Simulation summary

[DFT-PBEsol] NbAu4, (0001)-oriented slab, about 12 Å thick ({111} on the underlying cubic axes), with Hg for the outermost Au: density of states within about 0.2 eV of the Fermi energy = 0.604 states/eV per atom